DFT results

When spinel magnesium indium sulfide is calculated with PBEsol, with HSE06's band energies, the acoustic phonons' share of the holes' resistance, to the nearest 5% is 5 %, the momentum relaxation time of holes is 5 fs, the hole mobility from full matrix elements, along the best axis is 4 cm²/(V s), the size of the Seebeck coefficient with 10¹⁸ holes per cm³, by that model is 690 μV/K, the holes' density-of-states mass on HSE06's bands is 4.72 mₑ and the weighted hole mobility, the mobility times the density-of-states mass to the power 3/2 is 44 cm²/(V s).